First-principles data

Solute Bi atoms in cubic TiN in #225 (rich limits set by the pure elements or spontaneous vacancies, ignoring other compounds) was studied in optB86b-vdW on r²SCAN geometries (remark: the same calculation in r2SCAN missed its lab check), where its equilibrium activation energy of diffusion by Ti vacancies, from its most stable site (Ti-rich) equals 5.65 eV, its equilibrium activation energy of diffusion by N vacancies, from its most stable site (Ti-rich) equals 3.90 eV, its equilibrium activation energy of diffusion by Ti vacancies, from its most stable site (N-rich) equals 3.13 eV and its equilibrium activation energy of diffusion by N vacancies, from its most stable site (N-rich) equals 11.45 eV.